| Formula | Symmetry | Case | Theory | Remark | Result |
|---|---|---|---|---|---|
| InP | - | carbon-silicon pair (C<sub>P</sub>–Si<sub>In</sub>), charge 0, C3v symmetry, local vibrational mode: the highest of 6 found about its light atoms, shared by the defect's Si and C | PBEsol at r2SCAN's lattice | further local modes may be missing | harmonic wavenumber for a supercell of 64 lattice sites with single-k-point sampling 649 cm^-1 |
| cubic diamond (C) | - | aluminum-carbon pair (Al<sub>C</sub>–C<sub>i</sub>), charge -2, spin 1/2, about Cs symmetry, nucleus: C with 4 C at 1.43 to 1.60 Å, 2.25 Å from the atom with the most spin, mean of 2 alike | r2SCAN on HSE06 geometries | - | N↑ − N↓ in the atom's Voronoi cell 0.028 electrons |
| HfO<sub>2</sub>/GaN(0001) interface | - | Ga atom (bonded to 3 N at 1.92 to 1.95 Å and 1 O at 1.97 Å; 4.0 Å from the defect's centre; 0.9 Å into the GaN from the interface at the Ga face (0001) of GaN) at an O vacancy (charge +2; 2.5 Å into the amorphous HfO2 from the interface at the Ga face (0001) of GaN) in a stack | PBEsol ΔSCF on HSE06 geometries | atoms' shifts narrowly missed their lab check; one small model of the interface | Ga 2p XPS peak shift towards higher binding energy from the mean peak position inside defect-free GaN 0.65 eV; initial-state component of the Ga 2p binding-energy shift, referenced to the average peak position inside the pristine GaN 0.52 eV; Ga 2p core-level shift due to final-state screening, measured from the interior average of the GaN with the defect absent 0.13 eV |
| Ga7AlAs8 | F-43m | Nb on Al's site, an ordered alloy | DFT-r2SCAN | - | QTAIM charge of the Nb atom with the defect in the +2 charge state 1.45 e; QTAIM charge of the Nb atom with the defect in the +1 charge state 1.36 e; QTAIM charge of the Nb atom with the defect in the 0 charge state 1.23 e |